First-principles data

Q: What does ωB97X-D3(BJ) give for an intermediate species in the vapor-phase ligand exchange of IrF6 with Ga(CH3)3 producing Ir(CH3)F5 and Ga(CH3)2F (quartet, reactive bonds: old Ir-F and new Ga-F only)?
A: The r(Ir–F) of the scissile bond is 1.98 Å, the Ir–F Mayer BO (bond cleaved in the reaction) is 0.51, the r(Ga–C) of the scissile bond is 4.16 Å, the Ga–C Mayer BO (bond cleaved in the reaction) is 0.02, the Ir–C distance (bond formed in the reaction) is 4.53 Å and the iridium-carbon bond order from Mayer analysis for the bond that the reaction forms is 0.00.